Task: estimate the DFT (PBEsol) result for SnS-structured monolayer SnTe (at +2% biaxial strain, relaxed from a polar start) (remark: not checked against measurements).
Answer: σAC (2D stress along armchair, positive for tension) 1.09 N/m and 2D normal stress along the zigzag axis (tension positive, compression negative) 1.26 N/m

Task: estimate the DFT (r2SCAN) result for SnS-structured monolayer SnSe (at +4% strain along the armchair axis with the other axis held, relaxed from a polar start) (remark: not checked against measurements).
Answer: σAC (2D stress along armchair, positive for tension) 0.50 N/m and 2D normal stress along the zigzag axis (tension positive, compression negative) 0.62 N/m

Task: estimate the r2SCAN+rVV10 result for ML SnS (SnS structure) (at -2% biaxial strain, relaxed from a polar start) (remark: not checked against measurements).
Answer: σAC (2D stress along armchair, positive for tension) -0.65 N/m and 2D normal stress along the zigzag axis (tension positive, compression negative) -1.21 N/m

Q: What does DFT (r2SCAN) give for an SnS-type monolayer of GeS (at -1% biaxial strain, relaxed from a polar start) (remark: not checked against measurements)?
A: The σAC (2D stress along armchair, positive for tension) is -0.37 N/m and the 2D normal stress along the zigzag axis (tension positive, compression negative) is -0.72 N/m.